Computed values

Formula	Symmetry	Method	per-atom electron population of the occupied Ba(5p) states	Occupied Ba 5p band center relative to the Fermi level [eV]	per-atom electron population of the occupied In(5s) states	Occupied In 5s band center relative to the Fermi level [eV]	per-atom electron population of the occupied In(5p) states	Occupied In 5p band center relative to the Fermi level [eV]
SnIn2Ba8	C2/m, monoclinic	r²SCAN	6.0	-14.58	1.7	-4.88	3.7	-0.81